Formula & Space group & Functional & Calculated band gap [eV] \\
\hline
Bi$_3$Cd$_2$CsMg$_2$ & #99 & GGA-PBEsol & 0.00 \\
CoCs$_2$FS$_2$ & #164 & HSE06 hybrid DFT & 2.20 \\